Simulation summary

Calculations on cobalt monoxide (CoO) [P4₂/mmc] (using the PdO cell parameters) with PET-OMat-S (machine-learned potential) yield a frequency of the lowest Γ-point optical mode (negative values denote imaginary frequencies) of 145.2 cm-1.

Calculations on ordered ZnSe₀.₅Te₀.₅ [P3m1] (+3% biaxial (0001) strain at constant perpendicular cell length) with PBEsol+D3 yield a frequency of the lowest Γ-point optical mode (negative values denote imaginary frequencies) of 41.75 cm-1.